With r2SCAN+SOC, we obtain for a neutral He(i) center in HfTi2N4 (space group Cmcm) (42-atom cell, chemical potentials of the pure elements) (remark: doubtful: it includes the strain energy of another functional's geometry) a formation enthalpy of 3.6 eV.
Calculations on Ca4GaSb (space group P4/mmm) with DFT-LDA yield a DOS within ~0.4 eV of E_F of 0.500 states/eV per atom.
Calculations on a neutral P vacancy (site 3 of 8) in In3Al5P8 (space group R3m) (48-atom cell) with r2SCAN meta-GGA yield a mean outward relaxation of the nearest neighbours around the defect of -0.288 Å and a maximum host-atom displacement Δr_max of 0.409 Å.
Calculations on a sheet of CoI3 (space group R-3) (number of layers: 3) with HSE12s+SOC yield an ionisation energy of 5.7 eV.
With DFT (PBEsol), we obtain for Mo3Sb (space group Pm-3n) a K_0 of 238 GPa.
Calculations on Sn2OFBr (space group Cmme) with DFT (PBEsol) yield a K_0 of 43 GPa.
With HISS, we obtain for the (11-20) facet of Sc2TeS (space group P6_3/mmc) (film 5.7 angstroms in thickness) (remark: doubtful: it includes the strain energy of another functional's geometry) a surface energy per unit area of 0.8 J/m^2.
Calculations on the (100) facet of SrMgPdGe2 (space group I-4m2) (film 4.3 angstroms in thickness) with HSE06 hybrid DFT yield a theoretical E_g of 0.0 eV.
With HSEsol, we obtain for a (110) film of MgNbCo2 (t ≈ 11 Å, outermost Mg atoms replaced with Ag) a vacuum work function of 4.8 eV.
Calculations on orthorhombic Sb2S3 with r2SCAN+rVV10 yield a theoretical minimum direct energy gap of 1.558 eV. As measured, it has a smallest direct gap of 1.72 eV (single crystal, direct, optical absorption).
With r2SCAN meta-GGA, we obtain for In6AsP5 (space group P31m) a K_0 of 66 GPa.
With r2SCAN meta-GGA, we obtain for the (10-10) facet of Y3IrPd2Al3 (space group P-62m) (film 18.1 angstroms in thickness) an avg. NN distance r_NN of 2.713 Å, a film thickness t from the outermost nuclear positions of 16.91 Å and a shortest interatomic distance of 2.591 Å.